{"compound": "pair of Mo(110) electrodes separated by amorphous Al₂O₃", "system": "O atom (bonded to 2 Al at 1.67 to 1.70 Å with an angle of 149°; 5.4 Å into the amorphous Al2O3 from the electrode's outer plane) in a stack", "method": "PBEsol ΔSCF on r2SCAN geometries", "remark": "atoms' shifts narrowly missed their lab check; one small model of the interface; the stack has a lower, rebuilt form; the oxide's binding energies are probably too high", "O 1s core-level binding energy referenced to E_F and calibrated against one experimental peak [eV]": 530.80}